| Compound | Space group | Case | Method | Remark | Result |
|---|---|---|---|---|---|
| PdIn | Pm-3m | Ru substituting for Pd, 1 in 16 | DFT (PBEsol) | - | density of states within about 0.4 eV of the Fermi level 0.348 states/eV per atom |
| NaCsSb | I4/mmm | - | PET-MAD-S 1.6 (machine-learned potential) | without LO-TO splitting | highest zone-center phonon frequency 206 cm-1 |
| AlB2 | P6/mmm | Si substituting for Al, 1 in 8 | HSEsol | - | density of states within about 0.4 eV of the Fermi level 0.111 states/eV per atom |
| W3VTa2 | P4/mmm | neutral vanadium antisite on the tantalum site, 24-atom supercell | DFT (PBEsol) | - | density of states within about 0.4 eV of the Fermi level 0.794 states/eV per atom |